Simulation summary

- ordered Si0.5Ge0.4Sn0.1 in Imm2: GAM volume 23.2 Å³ per atom
- kyanite (Al2SiO5), -1.2% (100) biaxial strain: HSEsol theoretical smallest direct gap 7.915 eV; vs observed: unstrained Al2SiO5 (kyanite, P-1): band gap 9.4 eV (300 K, normal-incidence specular reflectance)
- CdPtF6 in P-31c: HSE06 hybrid DFT (remark: doubtful) hole mass (harmonic mean over directions) 5.963 m_e
- In3PAsSb in P3m1: GGA-PBEsol density 5.402 g/cm³, mean distance to the nearest neighbour 2.626 Å, lattice constant a 4.355 Å, lattice constant c 10.71 Å, mean distance from the In site to its 4 nearest neighbours 2.673 Å
- Ni3Si (trinickel silicide) in Pm-3m, applied [110]–[001] shear of +1.2%: OFR2 density of states within about 0.2 eV of the Fermi level 0.559 states/eV per atom, mean Fermi velocity 1.525 10⁵ m/s, energy relative to the unstrained cell 0.688 meV/atom, shear stress 1.770 GPa
- Pb3C in Cmme: HISS theoretical band gap 0.00 eV
- RuPt3 in P4/nmm: HSE06 hybrid DFT theoretical band gap 0.00 eV
- C10H20MgO12 in P-1, at 1.5 GPa: rVV10 (remark: doubtful) hole mass (harmonic mean over directions) 3.800 m_e
- MgAgZn2S4 in Ama2: mBEEF (remark: doubtful: it includes the strain energy of another functional's geometry) formation energy -0.77 eV per atom
- YbPtAs in P-62m, at 6 GPa: HSE06 hybrid DFT density of states within about 0.2 eV of the Fermi level 0.276 states/eV per atom
- KAgPbSe2 in P2/c: r2SCAN meta-GGA hole mass (harmonic mean over directions) 0.798 m_e
- Zr2VS4Se2 in P3m1: rev-vdW-DF2 density 4.338 g/cm³, mean distance to the nearest neighbour 2.558 Å, lattice constant a 3.487 Å, lattice constant c 18.89 Å, mean distance from the Zr site to its 6 nearest neighbours 2.567 Å